Computed values

PBEsol predicts that CdHgOTe (P-4) (-0.75% biaxial strain in the (001) plane) has a cell volume per atom of 24 A^3/atom.

SevenNet-l3i5 (machine-learned potential) predicts that Li2 Sc1 Te4 Y1 (P1̄) has a compression modulus of 42 GPa.